First-principles data

According to DFT (r2SCAN), Ti2V3Al3 in Pmmm has a Ti 3d electron count per atom (filled states) of 3.0, a normalized first moment of the occupied Ti 3d projected density of states about E_F of -1.60 eV, a V 3d electron count per atom (filled states) of 3.9, a normalized first moment of the occupied V 3d projected density of states about E_F of -1.49 eV, an Al 3p electron count per atom (filled states) of 2.5 and a normalized first moment of the occupied Al 3p projected density of states about E_F of -3.09 eV. According to DFT (r2SCAN), Y2RhAuIn4 in Amm2 has an In 5s electron count per atom (filled states) of 1.1, a normalized first moment of the occupied In 5s projected density of states about E_F of -6.06 eV, an In 5p electron count per atom (filled states) of 2.3 and a normalized first moment of the occupied In 5p projected density of states about E_F of -2.94 eV. At the DFT (r2SCAN) level, AlNb3(AsO4)6 in R3 shows an As 4p electron count per atom (filled states) of 1.1, an As 4p-band center vs. VBM (occupied states) of -4.80 eV, an O 2p electron count per atom (filled states) of 4.9 and an O 2p-band center vs. VBM (occupied states) of -2.40 eV. At the DFT (r2SCAN) level, TiFe14Ga in Cmmm shows a Ti 3d electron count per atom (filled states) of 3.0, a normalized first moment of the occupied Ti 3d projected density of states about E_F of -2.18 eV, a Fe 3d electron count per atom (filled states) of 6.8, a normalized first moment of the occupied Fe 3d projected density of states about E_F of -2.34 eV, a Ga 4s electron count per atom (filled states) of 1.3 and a normalized first moment of the occupied Ga 4s projected density of states about E_F of -7.68 eV. According to r2SCAN+rVV10, Pb2AcPaS6 in R3 has a Pa 6d electron count per atom (filled states) of 2.7, a Pa 5f electron count per atom (filled states) of 1.7, a Pa 5f-band center vs. VBM (occupied states) of -1.23 eV, a S 3p electron count per atom (filled states) of 4.6 and a S 3p-band center vs. VBM (occupied states) of -1.79 eV. According to DFT (r2SCAN), BaSrGaSi in Amm2 has a Ba 5p electron count per atom (filled states) of 6.0, a normalized first moment of the occupied Ba 5p projected density of states about E_F of -13.75 eV, a Ga 4s electron count per atom (filled states) of 1.4, a normalized first moment of the occupied Ga 4s projected density of states about E_F of -5.85 eV, a Ga 4p electron count per atom (filled states) of 2.8 and a normalized first moment of the occupied Ga 4p projected density of states about E_F of -1.64 eV. According to DFT (r2SCAN), La2NpN4 in Pbam has a Np 5f electron count per atom (filled states) of 3.8, a Np 5f-band center vs. VBM (occupied states) of -1.13 eV, a N 2p electron count per atom (filled states) of 3.8 and a N 2p-band center vs. VBM (occupied states) of -2.04 eV. At the r2SCAN+U level, NaCo2AlF8 in P2/m shows a Co 3d electron count per atom (filled states) of 7.1, a Co 3d-band center vs. VBM (occupied states) of -2.13 eV, an Al 3p electron count per atom (filled states) of 0.5, an Al 3p-band center vs. VBM (occupied states) of -5.50 eV, a F 2p electron count per atom (filled states) of 5.7 and a F 2p-band center vs. VBM (occupied states) of -3.96 eV. At the r2SCAN+rVV10 level, K2Ca2USe6 in C2/m shows a K 3p electron count per atom (filled states) of 6.0, a K 3p-band center vs. VBM (occupied states) of -13.00 eV, a U 6d electron count per atom (filled states) of 2.9, a U 5f electron count per atom (filled states) of 2.8, a U 5f-band center vs. VBM (occupied states) of -0.85 eV and a Se 4p electron count per atom (filled states) of 4.8. At the r2SCAN+rVV10 level, K3AlSb2 in Ibam shows a K 3p electron count per atom (filled states) of 6.0, a K 3p-band center vs. VBM (occupied states) of -14.77 eV, an Al 3p electron count per atom (filled states) of 2.0, a Sb 5s electron count per atom (filled states) of 1.6, a Sb 5s-band center vs. VBM (occupied states) of -8.25 eV and a Sb 5p electron count per atom (filled states) of 4.3. According to DFT (r2SCAN), Hf4C3N in Pm-3m has a Hf 5d electron count per atom (filled states) of 2.6, a normalized first moment of the occupied Hf 5d projected density of states about E_F of -4.20 eV, a C 2p electron count per atom (filled states) of 3.4, a normalized first moment of the occupied C 2p projected density of states about E_F of -3.46 eV, a N 2p electron count per atom (filled states) of 4.1 and a normalized first moment of the occupied N 2p projected density of states about E_F of -5.03 eV. At the DFT (r2SCAN) level, Co2NiRh in I4/mmm shows a Co 3d electron count per atom (filled states) of 7.6, a normalized first moment of the occupied Co 3d projected density of states about E_F of -3.09 eV, a Ni 3d electron count per atom (filled states) of 8.8, a normalized first moment of the occupied Ni 3d projected density of states about E_F of -2.24 eV, a Rh 4d electron count per atom (filled states) of 8.4 and a normalized first moment of the occupied Rh 4d projected density of states about E_F of -3.21 eV.